LaNdSe6, atomically thin sheet; HSE06; net magnetic moment μ 0.37 Bohr magnetons per atom
alpha-lithium aluminium oxide (R-3m), -1% biaxial strain in the (0001) plane; PET-OMat-S (machine-learned potential) (remark: without LO-TO splitting); top zone-centre optical mode 711 cm^-1
CrB-type strontium monosilicide; LDA (VWN); calculated E_g 0.00 eV
BaAg2As2 (I4/mmm), +4.5% uniaxial strain along [100]; PBEsol+SOC; density of electronic states g(E) within roughly 0.2 eV on either side of the Fermi level 0.376 states/eV per atom
ordered Cd0.8Hg0.2S (Imm2), +3% biaxial strain in the (001) plane, other dimensions held; PBEsol (remark: without LO-TO splitting); top zone-centre optical mode 266 cm^-1
SnSi7 (Pm); PET-OMat-S (machine-learned potential); frequency of the lowest Γ-point optical mode (negative values denote imaginary frequencies) 60.05 cm^-1
CrHfN3Zr (P3m1); HSEsol; max. atomic spin moment m_s 2.706 μB
Hf3S5Se3Zr (Cm), -0.5% biaxial strain in the (100) plane; PBE+D3(BJ); volume 22.6 A^3/atom